Computed values

| Crystal | Case | Functional | Remark | ¹⁷O C_Q [MHz] | Asymmetry parameter η of the electric field gradient tensor |
|---|---|---|---|---|---|
| amorphous indium gallium zinc oxide with an atomic ratio of In:Ga:Zn = 3:2:1 | O atom (bonded to 3 In and 1 Zn; 3.96 Å from the defect) at interstitial H (charge -1; as a hydroxyl; nearest metals Ga at 2.3 Å, Zn at 2.6 Å, In at 2.7 Å, Ga at 2.7 Å and Ga at 3.0 Å) | r2SCAN | such values missed their lab check; a learned potential made the glass; it may ionize in a larger cell; metals trap two of the electrons, and in HSE06 such forms are almost never as stable as charge +1; the sign means little, as η is near 1 | 2.46 | 0.93 |